Within PET-OMat-S (machine-learned potential), WZrB4 [P-6m2] is found to have a mean atomic volume of 10 Å^3/atom.
Within r²SCAN+D4, Bi3SbSe3Te3 [R3m] (+4.5% shear strain between [11-20] and [1-100]) is found to have an E(ε) − E(0) of 5.614 meV atom⁻¹ and a shear stress of 1.263 GPa.
Within DFT (PBE), a sheet of Cr2S2Se is found to have a density of states within about 0.2 eV of the Fermi energy of 0.673 states/eV per atom and a largest on-site spin moment of 2.988 Bohr magnetons.
VTaS8 [P422] (on the lattice of TaNbS8) was studied in DFT (PBE), where its spin polarisation near the Fermi level equals 13.49 %.
Within DFT (PBE), Ta5P6 [P63/mcm] (+1% uniaxial strain along [11-20]) is found to have a lattice parameter a of 6.052 angstrom, a length of lattice vector c of 11.72 angstrom, a volumetric mass density of 9.681 g/cc, a mean nearest-neighbour distance of 2.510 angstrom, a minimum first-shell distance around Ta of 2.507 angstrom and a longest Ta bond length in the first coordination shell of 2.597 angstrom.
Pd [Fm-3m] (-2% biaxial strain in the (001) plane) was studied in DFT-LDA, where its density of states within about 0.2 eV of the Fermi energy equals 2.070 states/eV per atom and its Fermi-surface average of vF equals 3.057 10⁵ m/s.
Within MACE-MPA-0 (machine-learned potential), TaWC2 [P4/mmm] is found to have a bulk elastic modulus of 396 GPa.
Within DFT (PBE), NaBiZr2O6 [P4mm] (on the lattice of NaBiTi2O6) is found to have a calculated smallest direct gap of 2.999 eV.